Computed values

| Formula | Symmetry | System | Theory | Remark | Result |
|---|---|---|---|---|---|
| Y2Nb3FeGe4 | C222 | lattice parameters set to Y2TaNb3Ge4 values | DFT-PBEsol | - | density of states within about 0.2 eV of the Fermi energy 0.541 states/eV per atom; DOS spin polarization near E_F 26.14 %; maximum local spin moment 2.262 μB |
| Mg5HgS4Se2 | P3m1 | - | DFT-r2SCAN | - | volume per atom 24.3 Å³ per atom |
| Mn3Pt | P-4m2 | (100)-plane biaxial strain: +1.5% | DFT-r2SCAN | - | net magnetic moment μ 0.00 μ_B/atom |
| Ag2HgSiSeTe3 | Cm | - | mBJ | - | electron effective mass m* 0.14 mₑ |
| WOs3P6Sb2 | Cm | lattice parameters set to WMo3P6Sb2 values | WC | - | density of states within about 0.4 eV of the Fermi energy 0.472 states/eV per atom |
| antimonyl chloride | P4/nmm | - | HSE03 | - | photon energy at which the absorption coefficient reaches 10 μm⁻¹ 4.354 eV; reflectance (589 nm) 18.83 %; optical constant n at 589 nm 2.533; extinction coefficient κ (λ = 589 nm) 0.000; optical constant n at 193 nm 2.950; extinction coefficient κ (λ = 193 nm) 2.012 |
| PdNi2 | P-3m1 | (0001)-plane biaxial strain: +0.75% | DFT-PBEsol | doubtful | magnetocrystalline anisotropy energy E_MCA (positive favors an easy axis) 0.103 meV/atom; magneto-crystalline anisotropy energy (MAE) per volume (positive values favour an easy axis) 1.360 MJ/m³ |
| TaNiCo4 | F-43m | - | DFT-r2SCAN | doubtful | lowest zone-centre optic mode frequency (negative when imaginary) 94.19 cm-1 |
| Ge3Cl2Br4 | P-3m1 | (0001)-plane biaxial strain: +3.6% | GLLB-SC | - | electron effective mass m* 0.52 mₑ |
| YMnFeSi2 | F222 | - | DFT-PBEsol | - | net magnetic moment μ 0.51 μ_B/atom |
| Sn3SiS4Se4 | P2/m | +1.5% biaxial strain in the (100) plane, other dimensions held | r2SCAN+D3(BJ) | - | computed band gap E_g 0.94 eV |
| C10H4Cl2N4Te4 | P2_1/c | - | PET-OMat-S+D3(BJ) (machine-learned potential) | doubtful: it relaxed to a cell whose proportions differ from the given one's by over 8% | E_f 0.14 eV/atom |
| C6H6N2O2Te | P-1 | (001)-plane biaxial strain: +2% | HSE06+D3(BJ) | - | computed smallest valence-to-conduction band gap at the same k-point 3.092 eV; hole effective mass (harmonic mean over directions) 2.182 mₑ |
| MgLaIrGe2 | I-4m2 | +2.4% uniaxial strain along [001] | rMGGAC | - | density of states within about 0.2 eV of the Fermi energy 0.400 states/eV per atom |
| AlB2-type PuB2 | P6/mmm | +1% uniaxial strain along [0001] | DFT-PBEsol | not the ground state | net magnetic moment μ 1.29 μ_B/atom |
| CoAg | P4/nmm | lattice parameters set to CoPt values | DFT (LDA) | - | net magnetic moment μ 0.74 μ_B/atom |